First-principles data

alpha-cristobalite SiO₂ (101) surface carrying 4.9 × 10¹⁴ single silanols/cm², band of the O-H stretch of weakly hydrogen-bonded OH bonded to Si (the higher in wavenumber of 2 such; one mode per cell) at the reacting site after the step Mg-O-H* + HfCl4 → Mg-O-HfCl3* + HCl (earlier: MgCp2 binds at O-H and loses Cp as CpH, then H2O replaces the grafted group's Cp with OH, releasing CpH), 1.6 nm² supercell by PBEsol (remark: not checked against measurements; the product may have lower forms; rough, from few k-points) -> sum of the two in-plane components of the infrared intensity per cell 340 km/mol
β-Si₃N₄(0001) surface terminated with 6.0 NH₂ and 6.0 NH per nm², band of the antisymmetric C-H stretch of CH3 bonded to N (the lower in wavenumber of 2 such; 4 modes per cell) at the reacting site before the step N-Hf(NH2)(NMe2)2* + NH3 → N-Hf(NH2)2(NMe2)* + HNMe2 (earlier: Hf(NMe2)4 binds at N-H and loses NMe2 as HNMe2, then NH3 replaces the grafted group's NMe2 with NH2, releasing HNMe2), 1.5 nm² supercell by r2SCAN+rVV10 (remark: not checked against measurements) -> surface-normal component of the infrared intensity per cell 120 km/mol
amorphous InGaZnO4 with 6.9 OH per nm², band of the Ga-O stretch of OH bonded to Ga and Hf (mixed with the Hf-O stretch of OH bonded to Ga and Hf; one mode per cell) at the reacting site after the step O-HfCl3* + H2O → O-HfCl2(OH)* + HCl (earlier: HfCl4 binds at O-H and loses Cl as HCl), 1.2 nm² cell by rev-vdW-DF2 (remark: not checked against measurements; one small patch, and a learned potential made the glass; other bonds also changed, which the equation doesn't show; the product may have lower forms; less sure, as it couples to atoms that were held) -> surface-normal component of the infrared intensity per cell 0.2 km/mol
bare silicon (001) surface with a 2×1 reconstruction, band of the Sn-H stretch of SnH3 bonded to Ge (one mode per cell) at the reacting site after the step SnH4(g) → SnH3* + H* (at neighbouring atoms of two dimers in one row (bare Ge and bare Ge)), 2.4 nm² supercell by PBEsol (remark: not checked against measurements; the product may have lower forms; rough, from few k-points) -> sum of the two in-plane components of the infrared intensity per cell 150 km/mol
bare Mo(110) surface, band of the C-C stretch of CH2 bonded to C and Ru (mixed with the C-C stretch of CH3 bonded to C; one mode per cell) at the reacting site after the step Ru(dmbd)(CO)3 → Ru(dmbd)(CO)2* + CO* (dmbd = 2,3-dimethylbutadiene), 1.1 nm² supercell by PBEsol (remark: not checked against measurements; the product may have lower forms) -> surface-normal component of the infrared intensity per cell 0.0 km/mol
bare Ir(111) surface, band of the C-H stretch of CH bonded to two C, Ir and Ru (one mode per cell) at the reacting site after the step Ru(EtCp)2 → C14H17Ru* + H* (Ru(EtCp)2 dissociates at a C-H bond of an ethyl's CH3), 1.0 nm² supercell by rev-vdW-DF2 (remark: not checked against measurements; the product may have lower forms) -> surface-normal component of the infrared intensity per cell 2.2 km/mol
GaN(10-10) passivated with one NH₂ group on every outermost Ga and one H atom on every outermost N, band of the bend of NH bonded to three Ga (the higher in wavenumber of 2 such; one mode per cell) at the reacting site before the step N-H* + HfCl4 → N-HfCl3* + HCl, 1.0 nm² supercell by rev-vdW-DF2 (remark: not checked against measurements) -> surface-normal component of the infrared intensity per cell 0.0 km/mol
bare Ru(0001) surface, band of the skeletal bend at N bonded to two C and two Ru (mixed with the rock of CH3 bonded to N; symmetric Ru-N stretch of N bonded to two C and two Ru; the highest in wavenumber of 3 such; one mode per cell) at the reacting site before the step NMe2* + H* → HNMe2 (earlier: HNMe2 dissociates at a bond to H), 1.0 nm² supercell by rev-vdW-DF2 (remark: not checked against measurements) -> surface-normal component of the infrared intensity per cell 0.1 km/mol
clean Ge(001)-2×1, band of the Ge-B stretch of BH2 bonded to two Ge (the lower in wavenumber of 2 such; one mode per cell) at the reacting site after the step BH3(g) → BH2* + H* (at the two atoms of one dimer (bare Ge and bare Ge)), 2.6 nm² cell by r2SCAN+rVV10 (remark: not checked against measurements; other bonds also changed, which the equation doesn't show; the product may have lower forms) -> surface-normal component of the infrared intensity per cell 0.2 km/mol
bare rutile TiO2(110), band of the Mo-O stretch of O bonded to Mo (one mode per cell) at the reacting site after the step MoO2Cl2 → MoO2Cl* + Cl*, 1.1 nm² cell by rev-vdW-DF2 (remark: not checked against measurements; the product may have lower forms) -> surface-normal component of the infrared intensity per cell 68 km/mol
OH-terminated α-Al₂O₃(0001) with 15.3 bridging OH nm⁻², band of the bend of CH bonded to two C and Ru (mixed with the C-C stretch of CH2 bonded to two C; the 7th highest in wavenumber of 7 such; 3 modes per cell) at the reacting site after the step Ru(chd)(CO)3 → Ru(chd)(CO)2* + CO (chd = 1,3-cyclohexadiene), 1.4 nm² supercell by r2SCAN+rVV10 (remark: not checked against measurements; the product may have lower forms) -> surface-normal component of the infrared intensity per cell 5.8 km/mol
fluorinated monoclinic HfO2(-111), with 18.3 F per nm², band of the Hf-F stretch of F bonded to two Hf (mixed with the antisymmetric Hf-F stretch of F bonded to three Hf; the higher in wavenumber of 2 such; 9 modes per cell), 1.3 nm² supercell by PBEsol (remark: not checked against measurements) -> surface-normal component of the infrared intensity per cell 53 km/mol
bare Cu(110) surface, band of the rock of CH3 bonded to N (the highest in wavenumber of 4 such; one mode per cell) at the reacting site after the step SiMe3(NMe2) → SiMe3* + NMe2*, 1.1 nm² supercell by PBEsol (remark: not checked against measurements; the product may have lower forms) -> surface-normal component of the infrared intensity per cell 0.2 km/mol